{"formula": "ilmenite-type CoMnO3", "case": "start: r²SCAN", "xc": "G0W0 from r2SCAN", "G₀W₀(r²SCAN) bandgap [eV]": 1.17, "smallest same-spin direct gap from G0W0 on top of r²SCAN [eV]": 1.20, "exchange splitting of the conduction band minimum from G0W0 on top of r2SCAN [eV]": 0.34, "VBM spin splitting from G0W0 with an r2SCAN starting point [eV]": 1.12}